Calculated properties

| compound | space group | system | functional | remark | surface energy [J/m²] |
|---|---|---|---|---|---|
| cubic perovskite TaSrO3(210) surface | - | - | r2SCAN | - | 1.2 |
| K2(H3PO4)(SeO4) | Pc | (21-2) surface | r2SCAN | - | 0.2 |
| Ag4Cu4Al8Te15Se | P1 | (2-10) surface | r2SCAN | - | 0.3 |
| monoclinic Zr4N5(201) surface | C2/m | - | r2SCAN | - | 1.3 |
| Ca2Al3Ge | Cm | (20-1) surface | r2SCAN | - | 0.7 |
| ScFeSi | Pnma | (102) surface | r2SCAN | - | 1.9 |
| trigonal FeMnGe(10-12) surface | P-3m1 | - | r2SCAN | - | 1.3 |
| tetragonal Zr2PbO2(105) surface | I4/mmm | - | r2SCAN | - | 1.0 |
| antiperovskite TlCa3N(100) surface | - | - | r2SCAN | - | 0.7 |
| LiBa4CaSi8B4O28 | Cm | (110) surface | r2SCAN | - | 0.9 |
| orthorhombic VYB4(041) surface | Pbam | - | r2SCAN+rVV10 | - | 2.8 |
| monoclinic Pd7Se2(012) surface | P21/c | - | r2SCAN | - | 0.9 |
| orthorhombic OsGd2(001) surface | Pnma | - | r2SCAN+rVV10 | - | 1.1 |
| trigonal In2Pd2Sc(11-20) surface | P-3m1 | - | r2SCAN | - | 1.2 |
| monoclinic Zn2Sr2As3(100) surface | C2/m | - | r2SCAN | - | 0.7 |
| BaPdHf7O16 | P1 | (2-12) surface | r2SCAN | may be polar | 0.9 |